{"compound": "rhombohedral ordered In₀.₅Al₁.₅O₃", "space_group": "R3, No. 146", "system": "neutral Liᵢ, 40-atom supercell, referenced to the pure elements", "method": "WC", "remark": "doubtful: it includes the strain energy of another functional's geometry", "defect formation energy [eV]": 0.80}
{"compound": "Ge1 Si5 Ta3", "system": "(001) film, approximately 13 Å in thickness, {0001}-oriented in the parent hexagonal frame, tin in place of the outermost silicon", "method": "GGA-PBE", "density of states within about 0.2 eV of the Fermi level [states/eV per atom]": 0.628}